Simulation summary

* Ra2Pt (R-3m): linear response in PBEsol λ_ep 0.13
* Li2CdAl (F-43m): PBEsol calculated density 3.85 g/cc, DOS at the Fermi level 0.25 per eV per atom